DFT results

Within PBE0, Si_N (next to 3 Al and 1 Sc) in ordered Sc0.5Al0.5N (space group R3m, rhombohedral) (1 of 14 replaced) (remark: doubtful) is found to have a calculated largest gap near EF of 2.137 eV. Within PBEsol, a neutral In-on-Al antisite (site 2 of 2) in InGaAl2O6 (space group R3) (40-atom cell) is found to have a calculated largest gap near EF of 3.012 eV and a calculated ε(lowest unoccupied) − ε(highest occupied) of 3.012 eV.